Simulation summary

DFT-LDA predicts that 9R-BaRuO₃ has a spin moment of Ru of 0.00 μB.
DFT (r2SCAN) gives rutile RuO₂ a spin moment of Ru of 0.76 μB.